## Pca2_1 Hf₀.₅Zr₀.₅O₂ (001) slab in vacuum (8 cation layers), P ∥ c, alternating Hf/Zr planes, 1 × (OH⁻ on the P+ face, H⁺ on the P− face) adsorbed per 26 Å²
r2SCAN+rVV10 results
remark: not checked against measurements
d_7,8 (cation layers numbered from the P+ surface): 2.499 angstrom